Formula, Method, Remark, Result, measured
Pbam Ti9Se2(010) on P-3m1 TiS2(0001), r2SCAN+rVV10 with HSE06 band edges, this method failed a lab check: a barrier's change between two metals on one substrate, E_c − E_F at the interface 0.215 eV; E_F − E_v at the interface 0.399 eV, -
Pd(111) deposited on olivine-structured Mg₂SiO₄(100), r2SCAN+rVV10 with HSE06 band edges, -, E_c − E_F at the interface 3.96 eV, -
single-layer WS₂/Ru(0001) interface, r2SCAN+rVV10 with HSE06 band edges, "this method failed a lab check: a barrier's change between two contacts, against spectra", E_c − E_F at the interface 0.711 eV; E_F − E_v at the interface 1.36 eV, -
"P-3m1 Ta2C(0001) on P4/nmm NaMgAs(001), fit 2", r2SCAN+rVV10 with HSE06 band edges, this method failed a lab check: a barrier's change between two metals on one substrate, E_c − E_F at the interface 0.671 eV; E_F − E_v at the interface 1.08 eV, -
Pbcn Mo2C(111) on I4/mmm Ba2ZrS4(001), r2SCAN+rVV10 with HSE06 band edges, this method failed a lab check: a barrier's change between two metals on one substrate, E_c − E_F at the interface -0.728 eV; E_F − E_v at the interface 2.09 eV, -
Y₂C₃(110)/BaPdS₂(110) interface, r2SCAN+rVV10 with HSE06 band edges, this method failed a lab check: a barrier's change between two metals on one substrate, E_c − E_F at the interface 0.0766 eV; E_F − E_v at the interface 1.13 eV, -
Ir(001) deposited on valentinite-structured Sb₂O₃(100), r2SCAN+rVV10 with HSE06 band edges, -, E_c − E_F at the interface 1.79 eV, -
fcc Co(100)/tetragonal BaTiO₃(100) interface, r2SCAN+rVV10 with HSE06 band edges, this method failed a lab check: a barrier's change between two metals on one substrate, E_c − E_F at the interface 0.369 eV; E_F − E_v at the interface 2.92 eV, -
Sr₃SnO(110)/cubic BN(110) interface, r2SCAN+rVV10 with HSE06 band edges, this method failed a lab check: a barrier's change between two metals on one substrate, E_c − E_F at the interface 1.46 eV; E_F − E_v at the interface 4.33 eV, -
R-3 Mo3Te4(11-20) on Pnma Sb2Se3(100), r2SCAN+rVV10 with HSE06 band edges, this method failed a lab check: a barrier's change between two metals on one substrate, E_c − E_F at the interface 0.539 eV; E_F − E_v at the interface 0.802 eV, -
single-layer SnSe₂/Ti₂CCl₂ interface, r2SCAN+rVV10 with HSE06 band edges, "this method failed a lab check: a barrier's change between two contacts, against spectra", E_c − E_F at the interface 0.202 eV; E_F − E_v at the interface 1.23 eV, -
amorphous Al2O3 on 4H-SiC, r2SCAN with hybrid band edges, a learned potential made the glass; this method failed a lab check: barrier for electrons, conduction band discontinuity (Al₂O₃ minus 4H-SiC) 0.699 eV, "the interface of SiC with Al2O3: conduction band offset = 1.7 eV (Al2O3's edge is the higher, SiC is the 4H polytype)"